First-principles data

Formula & Symmetry & Case & Functional & Remark & Result \\
\hline
STHs (O-O peroxide defect, q = +2) in a-Ga-Zn-O (Ga/Zn = 5/1) & - & on atoms within a few Å of an O site at the top of the valence band, originally bonded to Zn at 1.89 Å, Ga at 1.90 Å, Zn at 1.95 Å & HISS & a learned potential made the glass; not checked against measurements, and a related check on crystals missed; one site in one model & transition level below conduction band (+2/0) 2.99 eV; transition level above valence band (+2/0) 1.31 eV \\
bare Ru(0001) & - & reaction F* + BF2* → BF3 (ligand's removal by a reducing agent's fragment; following BF3 → BF2* + F*; the grafted B is bonded to one Ru of the surface), 1.01 nm² cell & transition-state theory on RPBE//r2SCAN+rVV10 & not checked against measurements & log10 of the rate constant of crossing the barrier in s⁻¹ (100 °C) 9.9; log10 of the rate constant of crossing the barrier in s⁻¹ (200 °C) 10.4; log10 of the rate constant of crossing the barrier in s⁻¹ (300 °C) 10.7; log10 of the rate constant of crossing the barrier in s⁻¹ (400 °C) 10.9 \\
W & Im$\bar{3}$m & free-standing (111) slab, 0.46 nm thick,, 5 ML thick & DFT-r2SCAN & - & relaxed interlayer spacing (layers 1 and 2 from the top) 0.713 Å; relaxed interlayer spacing (layers 2 and 3 from the top) 0.860 Å; relaxed interlayer spacing (layers 3 and 4 from the top) 0.860 Å \\
(100)-oriented 180° domain boundary in polar orthorhombic HfO$_{2}$, space group Pca2_1 & - & model with retained tetragonal pattern and half-cell polar-layer offset, -1% biaxial strain perpendicular to the polarization axis & HSE06 on r2SCAN+rVV10 geometries & not checked against measurements & wall energy 458.4 mJ/m² \\
pristine Cu(111) compared to a-SiO$_{2}$ with a surface OH density of 4.1 per nm² & - & initial uptake of RuO4 after the inhibitor trimethoxy(phenyl)silane (100 Pa; a layer with a one-molecule gap in each cell wherever it stays), precursor gas at 10 Pa & transition-state theory on optB88-vdW//r2SCAN+rVV10 (no better than guessing on published processes) & r2SCAN+rVV10 missed its lab check on sticking probabilities; first steps on ideal surfaces, not a film's selectivity; one patch of a glass that a learned potential made; the slab has a lower form; this approach missed its lab check on selectivity; uptake on Cu(111) may be too high & log10 of the uptake rate on Cu(111) over that on SiO2 (250 °C) 7.8; log10 of the uptake rate on Cu(111) over that on SiO2 (350 °C) 7.1 \\
amorphous Al$_{2}$O$_{3}$ with 7.2×10¹⁴ OH/cm² & - & reaction O-H* + MoO2Cl2 → O-MoO2Cl* + HCl at a full inhibitor layer of (diethylamino)trimethylsilane (bound by SiMe3(NEt2) + H* → SiC3H9* + C4H11N; 2.7 per nm²), 1.11 nm² slab cell, gas phase at 10 Pa & transition-state theory on r2SCAN+rVV10 & not checked against measurements; one patch of a glass that a learned potential made; the slab has a lower form; with estimated vibrations & log10 of the net rate per site in s⁻¹, ignoring competing reactions (250 °C) -2.0; log10 of the net rate per site in s⁻¹, ignoring competing reactions (400 °C) -1.8; log10 of the net rate per site in s⁻¹, ignoring competing reactions (550 °C) -1.7 \\
amorphous SiO2 with 4.1 OH per nm² & - & In atom (in CH3In; bonded to C, and to 2 O of the surface) of the adsorbed product of the step O-H* + O-InMe2* → (O)2InMe* + CH4 (earlier: InMe3 binds at O-H and loses Me as CH4), coverage 0.69 per nm² & r2SCAN+rVV10 & one small patch, and a learned potential made the glass; the surface is metastable, as it has a lower form; the product may have lower forms & bond length In-C 2.11 Å; shortest bond length In-O (to the surface) 2.01 Å; longest bond length In-O (to the surface) 2.04 Å; height above the adsorbate-free surface's top heavy atom 0.5 Å \\
O vacancy near the o-Hf$_{0.5}$Zr$_{0.5}$O$_{2}$(100)/a-SiO$_{2}$ interface & - & 1.8 Å into the orthorhombic Hf0.5Zr0.5O2 from interface 1, total charge 0, reaction: the O vacancy + H2 → 2 H on its cations & r2SCAN+rVV10 + transition-state theory with a kT/h prefactor & one path at one site in one model; not checked against measurements & log10 of the zero-point-corrected forward rate per second (at 125 °C) 8.0; log10 of the zero-point-corrected forward rate per second (at 400 °C) 10.2; log10 of the zero-point-corrected reverse rate per second (at 125 °C) -6.2; log10 of the zero-point-corrected reverse rate per second (at 400 °C) 1.8 \\